crystal	symmetry	system	functional	remark	result
alpha-aluminum(III) oxide	-	Ru(Al) defect, q = +1, S = 1, approximate C1 symmetry	r2SCAN on HSE06 geometries	-	sum of Al atomic spin populations 0.03 electrons; sum of O atomic spin populations 0.47 electrons; sum of Ru atomic spin populations 1.50 electrons
HfZrO4	Pc	Al on Zr's site next to Ta on Hf's site, polar orthorhombic phase, Hf and Zr in alternate (001) planes, charge +1, spin 1/2, about C1 symmetry	HSE06	a lower, rearranged state exists	sum of Al atomic spin populations -0.01 electrons; sum of Hf atomic spin populations -0.01 electrons; sum of O atomic spin populations 1.03 electrons; sum of Ta atomic spin populations 0.00 electrons; sum of Zr atomic spin populations -0.01 electrons
aluminium nitride	-	Ti(Al)–Zn(Al), charge state +1, total spin 1/2, point group approx. Cs	PBEsol on HSE06 geometries	-	sum of Al atomic spin populations 0.02 electrons; sum of N atomic spin populations 0.91 electrons; sum of Ti atomic spin populations 0.00 electrons; sum of Zn atomic spin populations 0.06 electrons
monoclinic zirconium(IV) oxide	-	Al(Zr)–Vac(O), net charge 0, electron spin 1/2, host O site with 3 bonds to Zr averaging 2.09 Å, symmetry close to C1	PBEsol on HSE06 geometries	-	sum of Al atomic spin populations 0.05 electrons; sum of O atomic spin populations 0.32 electrons; sum of Zr atomic spin populations 0.63 electrons